Computed values

HSE predicts that Eu₂Cu(SO₄)₂(OH)₄ [P2₁/c, No. 14] has a calculated energy band gap of 1.46 eV. r²SCAN predicts that β-ZrNiH [Cmcm, No. 63] has a per-atom electron population of the occupied Zr(4d) states of 3.2, an occupied Zr 4d band center relative to the Fermi level of -2.70 eV, a per-atom electron population of the occupied Ni(3d) states of 8.8, an occupied Ni 3d band center relative to the Fermi level of -2.07 eV, a per-atom electron population of the occupied H(1s) states of 1.2 and an occupied H 1s band center relative to the Fermi level of -6.10 eV. r²SCAN predicts that TiVMoIr [F4̄3m, No. 216] has a per-atom electron population of the occupied Ti(3d) states of 2.8, an occupied Ti 3d band center relative to the Fermi level of -2.63 eV, a per-atom electron population of the occupied V(3d) states of 3.8, an occupied V 3d band center relative to the Fermi level of -2.47 eV, a per-atom electron population of the occupied Mo(4d) states of 5.5 and an occupied Mo 4d band center relative to the Fermi level of -2.38 eV. r²SCAN predicts that Mg2TaRh5B2 [P4/mbm] has a heat of formation of -0.61 eV atom⁻¹. r2SCAN+U gives Ca₂FePdO₆ [C2/m, No. 12] a largest spin magnetic moment in an atom-centered sphere of 3.60 μ_B. r²SCAN gives Cs₃Pu(PO₄)₂ [C2/m, No. 12] a closest P–O contact distance of 1.52 Å, a closest Pu–O contact distance of 2.35 Å and a closest Cs–O contact distance of 2.93 Å. r2SCAN+rVV10 gives CsYCdTe3 [Cmcm] a zz component of the Cd electric-field-gradient tensor in its principal axis system of -5.03 ×10²¹ V/m² and a η of the EFG at Cd of 0.41. r²SCAN predicts that Zr₂Ni₂Si₃ [Cmcm, No. 63] has a C11 of 277 GPa, a C12 of 97.1 GPa, a C13 of 129 GPa, a C22 of 336 GPa, a C23 of 100 GPa and a C33 of 286 GPa. HSE gives PaOTe [P4/nmm, No. 129] a calculated min. direct gap of 0.44 eV. r²SCAN gives TiPdPt₄ [Cmmm, No. 65] a closest Ti–Pt contact distance of 2.69 Å and a closest Pd–Pt contact distance of 2.72 Å. HSE predicts that YbBr₃ [R3̄, No. 148] has a calculated min. direct gap of 2.53 eV. HSE gives MgMn₂F₆ [R3̄, No. 148] a calculated min. direct gap of 5.10 eV.